Simulation summary

crystal	symmetry	system	theory	remark	result	expt.
TaAlO4	Cmmm	-	HSE	-	calculated smallest direct band-gap energy Eg,dir 3.49 eV	-
GaNiSc	C2/m	-	r²SCAN	-	E_f -0.6 eV atom⁻¹	-
Cu2ZnSiSe4	Pmn21	neutral Se vacancy, Se-rich	r²SCAN+rVV10	-	formation energy 2.7 eV	-
W18CrZn17N36	C2/m	(100) slab	r²SCAN	-	electron work function 3.8 eV	-
Y3Te4	Pbam	-	r²SCAN+rVV10	-	E_f -1.7 eV atom⁻¹	-
GdLiO2	Pnma	-	r²SCAN	-	site magnetic moment (max.) 6.83 μB; μ_0M_s 0.00 T; E(lowest non-FM order) − E(FM) -3 meV per magnetic atom	-
Heusler AlHfCu2	-	(110) slab	RPBE	-	CO adsorption energy (RPBE) -1.952 eV	-
Bi24RhAs7S48	P1	-	HSE	-	calculated VBM–CBM gap 1.6 eV	-
FeMnBiSrO6	R3	element: Mn	PBEsol+U+V	-	average linear-response Hubbard U 7.63 eV; metal–ligand Hubbard ⟨V⟩ (LR) 1.29 eV; fraction of d character at the top of the valence band in PBEsol+U+V 7 %	-
moissanite-6H (SiC)	-	Sb_Si center	a hydrogen-like model (on r²SCAN's band mass)	a hydrogen-like estimate	donor depth below Ec 0.08 eV; ionisation energy of the defect's deepest level with respect to the closer band edge 0.08 eV	-
A15 OsNb3	-	(310) slab	GGA-PBEsol	-	electron work function 4.2 eV	-
chalcopyrite GaCuTe2	-	(110) slab	the study of adsorption in HSE06+D4 (starting from r²SCAN+rVV10's structures)	-	energy change on oxygen adsorption using the HSE06 hybrid functional with Grimme's D4 dispersion 1.58 eV; energy change on sulfur adsorption using the HSE06 hybrid functional with Grimme's D4 dispersion 0.16 eV; oxygen adsorption energy minus sulfur adsorption energy using HSE06 with the D4 dispersion correction 1.414 eV	-
Rb2SnI6	Fm-3m	-	r²SCAN	-	E_f -1.0 eV atom⁻¹	-
PbNb2O6	C2/m	-	r²SCAN	-	D_calc 6.07 g cm⁻³; energy relative to the most stable decomposition products 21 meV per atom; atomisation energy per atom 6.22 eV atom⁻¹	PbNb2O6 (phase not stated): density 6.6 g/cm³ (298 K)
PdCoHf2	Fm-3m	-	r²SCAN	-	incompressibility 153 GPa	-
Ca2SiO4	Fd-3m	-	HSE	-	calculated smallest direct band-gap energy Eg,dir 4.42 eV; D_calc 3.37 g cm⁻³	Ca2SiO4 (β, P21/c): density 3.28 g/cm³ (293 K)